Simulation summary

PBEsol on r2SCAN geometries predicts that Sn_C in titanium monocarbide (TiC) [Fm-3m] (remark: not checked against measurements) has a heat of solution of tin (references: bulk Sn, diamond-phase carbon) of 6.40 eV.
PBEsol on r2SCAN geometries predicts that Os_i in titanium diboride (TiB2) [P6/mmm] (remark: not checked against measurements; may not be converged with the cell's size; it pushes an atom of B off its site) has a solution energy of Os relative to bulk Os of 11.77 eV.
HSE06 at r2SCAN's lattice predicts that a H_i-V_La pair in rhombohedral lanthanum aluminum oxide (charge -2, C2 symmetry, local vibrational mode: the highest of 2, mainly a stretch of O-H) has a harmonic vibrational frequency of 3748 1/cm.
r2SCAN-D4//ωB97X-D3(BJ) gives the gas-phase abstraction WBr5 + SiCl3 → WBr4 + SiBrCl3 (remark: the same calculation in ωB97M-V missed its lab check on transition metals' reaction enthalpies; strong spin-orbit coupling is left out) a 298 K reaction enthalpy of -179.2 kJ mol⁻¹.
RPBE on r2SCAN geometries gives W-site Pt in amorphous W39Si23N38 (averaged over sites) (remark: not checked against measurements; a learned potential made the glass; only 2 sites gave a value; sites were chosen for an easy hop of the host's atom) an attractive interaction energy with a neighbouring W vacancy (negative if repulsive) of 0.17 eV and a difference in vacancy-mediated diffusion activation energy from W self-diffusion, taken as barrier difference less vacancy binding energy of -0.35 eV.
RPBE//r2SCAN+rVV10 predicts that the reaction O-H* + O-SnI3* → (O)2SnI2* + HI (later ligand exchange; following O-H* + SnI4 → O-SnI3* + HI; the grafted Sn is bonded to one O and one OH of the surface) on hydroxylated rutile SnO2(110) with 4.7 terminal OH and 4.7 μ-OH per nm² (surface supercell of 1.29 nm²) (remark: r2SCAN+rVV10 missed its lab check on barriers; a lower path may exist; sensitive to the slab's thickness; the saddle may be that of another motion) has an activation energy barrier (E_a) of 1.15 eV, a backward barrier, largest climb from a minimum to a saddle of 0.08 eV and a max(E_j − E_i) over all states i and later states j of the reaction path, including the desorbed state of 1.15 eV.
TASK on r2SCAN geometries predicts that R-3c α-Ga2O3 with 1.56% Nb_Ga (Nb concentration 6.5×10²⁰ cm⁻³) (periodically repeated neutral dopants, lattice constants fixed at the undoped r2SCAN values, no SOC) (remark: not checked against measurements) has a scattering potential of the dopant for conduction electrons (product of cell volume and r.m.s. matrix element, wave vector change 0.59 Å⁻¹, 1.04 eV from the band edge) of 36 eV Å³.
DFT (r2SCAN) gives trimolybdenum silicide (Mo3Si) [Pm-3n] (remark: not checked against measurements) a bulk ballistic conductance per unit area along [110] at 300 K of 0.781 ×10¹⁵ S/m².
r2SCAN ΔSCF on r2SCAN+rVV10 geometries predicts that a Cl atom (bonded to Ge of the surface) of reacted SiH3Cl (split into SiH3 (on Ge) and Cl (on Ge)) on unpassivated germanium (100) in the p(2×2) tilted-dimer structure (surface coverage 0.78 nm⁻²) (remark: not checked against measurements; other products may be lower) has a Cl 2p3/2 binding energy minus that of Cl bonded to Si in gaseous SiH3Cl of -3.17 eV, an initial-state term of ΔE_B(Cl 2p3/2) relative to Cl attached to Si in SiH3Cl gas of -0.51 eV and a final-state effect on the Cl 2p3/2 core-electron binding energy shift from Cl bonded to Si in gaseous SiH3Cl of -2.66 eV.
TASK predicts that a near-interface oxygen interstitial in a-HfO2/ML-MoS2 (0.0 Å into the monolayer MoS2 from interface 2, bonded to 1 Hf + 1 S at charge 0, bonded to 1 Hf + 1 S at charge -2) (remark: one site in one model; includes a wider rearrangement of the stack; not converged with the cell's size; the same calculation in HSE06 missed its lab check) has an effective correlation energy U_eff at charge state -1 of 0.13 eV.
transition-state theory on r2SCAN+rVV10 gives the reaction P=O + H2 → P(H)-OH of one molecule with one P=O bond in glassy phosphosilicate network of composition Si32P4O74 with 0.125 P atoms per Si (r(P=O) = 1.45 Å, one bond chosen for a low product energy, attacked PO_4, double-bonded OP_1) (remark: not checked against measurements; the glass is a bond-switching model; other bonds change too; the highest of 2 saddles; rough, as the saddle's unstable mode wasn't resolved; a higher saddle may lie on the way; no tunnelling or back reaction) a pre-exponential factor including the ZPE term at 25 °C (log10 of the value in s⁻¹) of 8.9, a log10 of the rate constant in s⁻¹ from the pre-reaction complex at 400 °C of -3.9, a log10 of the reaction rate per bond in s⁻¹ at 400 °C, in equilibrium with the gas at 1 bar of -8.1, a pre-exponential factor including the ZPE term at 400 °C (log10 of the value in s⁻¹) of 9.7, a log10 of the rate constant in s⁻¹ from the pre-reaction complex at 900 °C of 2.0 and a log10 of the reaction rate per bond in s⁻¹ at 900 °C, in equilibrium with the gas at 1 bar of -2.2.
DFT (PBEsol) predicts that the band of the O-H stretch of hydrogen-bonded OH bonded to two Hf (the higher in wavenumber of 2 such; one mode per cell) at the reacting site after the step O-H* + MoOCl4 → O-MoOCl3* + HCl on (-111) facet of monoclinic HfO2 hydroxylated to 2.3 terminal and 2.3 bridging OH sites per nm² (simulation cell of 1.3 nm²) (remark: not checked against measurements; other bonds also changed, which the equation doesn't show; the product may have lower forms) has a per-cell infrared absorption intensity for light polarized normal to the surface of 21 km/mol.
DFT (r2SCAN) gives an O atom (bonded to 1 In and 2 Ga; 2.72 Å from the defect) at an O vacancy holding two H (charge 0; as two H on metals; the missing O was bonded to 2 In and 2 Ga; nearest metals Ga at 2.2 Å, In at 2.3 Å, In at 2.4 Å, Ga at 2.5 Å and In at 3.4 Å) in amorphous oxide with a metal composition of In:Ga:Zn = 2:3:1 (remark: such values missed their lab check; a learned potential made the glass) an oxygen-17 quadrupolar coupling C_Q of -4.58 MHz and a η (EFG) of 0.89.
DFT (r2SCAN) predicts that an Ag-atom interstitial in amorphous SiCN:H film material with hydrogen concentration of 21 at.% (charge state 0, averaged over cells) (remark: not checked against measurements; the glass is a bond-switching model; charge or spin leaves the guest in some cells; the guest binds to a flaw of the glass in some cells; a lower path may be missing) has an effective migration barrier over 10 Å, measured from the lowest site of 2.16 eV.
RPBE//r2SCAN+rVV10 predicts that the reaction O-AlMe2* + H2O → O-AlMe(OH)* + CH4 (co-reactant's ligand exchange; following O-H* + AlMe3 → O-AlMe2* + CH4; the grafted Al is bonded to one O and one OH of the surface) on La2O3 (0001) (hexagonal, hydroxylated, 10.0 OH/nm²) (surface supercell of 1.20 nm²) (remark: not checked against measurements) has an adsorption energy before reaction (negative if bound) of -0.38 eV, an energy change on going from the separated reactants to the separated products of -1.59 eV, a best-site reaction energy including product desorption, from separated reactants to separated products (best of the sites found) of -1.84 eV, an energy change from separated reactants to products still adsorbed on the surface of -1.49 eV and a desorption energy of the gaseous product of -0.10 eV.
hybrid DFT (HSE06) predicts that Fe on Ga's site next to a vacancy of N in wurtzite GaN [P63mc] (in its lowest form at each charge) (remark: not checked against measurements) has a lowest eigenvalue of the elastic dipole tensor in charge state -1, with the Fermi level at the VBM (positive for lattice expansion) of -11.8 eV, an elastic dipole P_mid (intermediate eigenvalue, positive for outward expansion of the crystal), charge -1, E_F = VBM of -2.6 eV and a largest principal value of the elastic dipole tensor in charge state -1 with the Fermi level at the VBM (positive for lattice expansion) of -2.6 eV.
binary-encounter-Bethe (BEB) theory on G0W0 levels//ωB97X-D3(BJ) predicts that gaseous ZrCl3(NSi2H6) (name: trichloro(disilylamido)zirconium) (remark: not checked against measurements) has a σ_ion (total, electron impact, 100 eV) of 23.5 Å², a σ_ion (total, electron impact, 200 eV) of 18.1 Å², a σ_ion (total, electron impact, 500 eV) of 10.3 Å² and a σ_ion (total, electron impact, 1000 eV) of 6.18 Å².
DFT (r2SCAN) predicts that an O atom (bonded to 3 In and 1 Ga; 2.99 Å from the defect) at interstitial H (charge -1; as a hydroxyl; nearest metals In at 2.4 Å, Ga at 2.4 Å, In at 2.6 Å, In at 2.6 Å and In at 3.1 Å) in non-crystalline In-Ga oxide of metal composition In:Ga = 2:1 (remark: such values missed their lab check; a learned potential made the glass; metals trap two of the electrons, and in HSE06 such forms are almost never as stable as charge +1; includes a lasting rearrangement of the glass) has an oxygen-17 quadrupolar coupling C_Q of -2.01 MHz and a η (EFG) of 0.40.
r2SCAN+rVV10 on rescaled rev-vdW-DF2 geometries gives Zn_Zr in ZrSi2(021) (Si-terminated, site depth 4.6 Å) (lattice constants c < a < b, Zn shifts off the site in the relaxed structure) (remark: the same calculation in rev-vdW-DF2 missed its lab check on pure metals) a reaction energy ΔE for host + Zn(s) → Zn-substituted host + Zr(s) of 4.26 eV.
PBEsol ΔSCF on r2SCAN+rVV10 geometries predicts that a Cl atom (bonded to Al) of intact adsorbed AlCl3 on clean (-111)-oriented monoclinic ZrO2 surface (surface coverage 0.75 nm⁻²) (remark: not checked against measurements; at best metastable, as a reacted form is lower) has a Cl 2p3/2 binding energy minus that of Cl bonded to Al in gaseous AlCl3 of -2.40 eV.
r2SCAN+rVV10 predicts that a surface O atom (bonded to 2 Al, and to Si of the adsorbate; 0.3 Å above the adsorbate-free surface's top heavy atom) beside reacted SiMe3Cl (split into C3H9Si (on O) and Cl (on Al)) on clean α-Al2O3(1-102) (surface coverage 0.82 nm⁻²) (remark: other products may be lower) has a shortest O–Al bond length of 1.90 Å, a longest O-Al bond distance of 2.00 Å and a length of the O-Si bond to the adsorbed species of 1.70 Å.
PBEsol on HSE06 geometries gives an O_N-C_N pair in aluminum nitride (AlN) (charge +1, spin 1/2, about C1 symmetry, nucleus: N with 4 Al at 1.89 to 1.91 Å, 3.0 Å from the atom with the most spin) an a_iso(¹⁴N) of 5.36 MHz, a ¹⁴N anisotropic hyperfine constant b (A∥ = a + 2b) of 3.96 MHz, a ¹⁴N quadrupole coupling constant e²qQ/h of 0.48 MHz and a spin-up minus spin-down electron count in the atom's Voronoi cell of 0.077 electrons.
PBE0-D3(BJ)/SMD//B3LYP-D4 gives the rupture of the Si–F bond on acid (H3O⁺) hydrolysis of Si(OH)3-F in water (associative pathway, 4 additional explicit waters, etchant concentration 1 mol/L) (remark: this method missed its lab check; probably too high, as the hydronium must stay beside the bond) a reactant-complex free energy at 25 °C, referenced to the free reactants of 14.0 kJ mol⁻¹, a G(TS1) − G(separated reactants) for Si–O formation at 25 °C of 48.4 kJ mol⁻¹, a ΔG(INT) vs. separated reactants (adduct, 25 °C) of 42.2 kJ mol⁻¹, a ΔG(TS2, Si–F cleavage + 3 H transfers) vs. separated reactants at 25 °C of 87.3 kJ mol⁻¹ and a G(product complex) − G(separated reactants) at 25 °C of 41.5 kJ mol⁻¹.
LAK on r2SCAN geometries gives a Zn atom (bonded to 4 O at 1.92 to 2.02 Å) (the lower in coupling of 2 such) in amorphous Ga-Zn oxide (Ga:Zn = 1:5) (defect-free, quenched sample 5) (remark: such values missed their lab check; a learned potential made the glass) a ⁶⁷Zn quadrupole coupling constant (C_Q) of -20.4 MHz.
DFT (PBEsol) gives the band of the symmetric Co-C stretch of CH bonded to two C and Co (one mode per cell) at the reacting site after the step CoCp(CO)2 → Co(C5H5)(CO)* + CO* on bare Mo(110) (1.1 nm² cell) (remark: such values missed their lab check in r2SCAN+rVV10; the product may have lower forms) a harmonic frequency of 409 1/cm.
DFT (r2SCAN) predicts that an In atom (bonded to 5 O; 3.68 Å from the defect) at an O vacancy (charge 0; the missing O was bonded to 1 In, 1 Ga and 1 Zn; nearest metals Ga at 1.4 Å, Zn at 1.6 Å, In at 2.1 Å, Zn at 3.3 Å and Zn at 3.4 Å) in amorphous oxide with a metal composition of In:Ga:Zn = 5:1:3 (remark: not checked against measurements; a learned potential made the glass; with the core hole its sign may differ) has an initial-state chemical shift of the In 1s binding energy from its mean in the defect-free film of 0.06 eV and an initial-state indium 1s core-electron binding energy minus that of the same atom without the defect of 0.01 eV.
optB88-vdW//rev-vdW-DF2 gives the reaction Ti(N(CH3)2)4* → Ti(N(CH3)2)3* + N(CH3)2* on Si-terminated C54-TiSi2(111) precovered with 3.9 N(CH3)2 per nm² (A = 1.82 nm²) (remark: the same calculation in rev-vdW-DF2 missed its lab check on clean surfaces' barriers; the search may have missed a lower arrangement of the layer; it binds differently on the clean surface) a ΔE_TS relative to the clean surface (gas-phase reference for both) of 3.14 eV.
optB88-vdW//rev-vdW-DF2 gives the reaction Ru(Me-amd)2(CO)2* → Ru(CH3NC(CH3)NCH2)(Me-amd)(CO)2* + H* on Ru(0001) precovered with 1.3 Me-amd per nm² (1.59 nm² cell, Me-amd: N,N'-dimethylacetamidinate) (remark: the same calculation in rev-vdW-DF2 missed its lab check on clean surfaces' barriers; the search may have missed a lower arrangement of the layer) an activation energy from the adsorbed reactant of 0.51 eV and a transition-state energy referenced to the vapor-phase reactant of -3.88 eV.
ωB97M-V//r2SCAN+rVV10 predicts that the reaction SiH4(g) → SiH3* + H* (dissociative adsorption) at two atoms of one trimer (bare As and bare As) on (2×2) reconstruction of clean InAs(111)B (surface supercell of 1.92 nm²) (remark: r2SCAN+rVV10 missed its lab check on barriers) has an activation energy from the adsorbed state of 2.36 eV, an energy of the transition state above the separated reactants of 1.99 eV and an overall energy barrier (largest rise from any state to a later one) of 2.36 eV.
DFT (r2SCAN) predicts that diffusion of S along the Ir(111)–α-quartz SiO2(0001) coincidence boundary, SiO2 being O-terminated (coincidence-site match of 13:4 surface cells, θ = 13.9°, SiO2 strain -0.4%, -0.4%) (remark: this method missed its lab check; an idealized interface) has an activation energy Q for diffusion parallel to [-101], incl. any defect formation of 1.60 eV, an activation energy Q for diffusion parallel to [1-21], incl. any defect formation of 1.60 eV, an activation energy in the easiest direction minus the bulk value of -1.11 eV and a segregation-corrected activation energy difference, Q_gb + E_seg − Q_bulk (easiest direction) of -4.15 eV.
r2SCAN+rVV10 gives one Kr atom in Al2SiO5 (amorphous) (at one cell's bottleneck, in a ring of 3 Al, 4 Si and 7 O atoms, centred 0.95 Å from the nearest atom of the undisturbed glass, closest contact Kr to Al 2.56 Å, at the transition state) (remark: a learned potential made the glass; bonds of the glass change) a highest harmonic frequency of the guest (host atoms fixed) of 190 1/cm and a 2nd highest harmonic frequency of the guest (host atoms fixed) of 150 1/cm.
RPBE//rev-vdW-DF2 predicts that the reaction Hf(N(CH3)2)4(NH2)* → Hf(N(CH3)2)3(NH2)* + N(CH3)2* on Hf/N-terminated HfN(100) has an activation energy from the adsorbed reactant of 0.55 eV.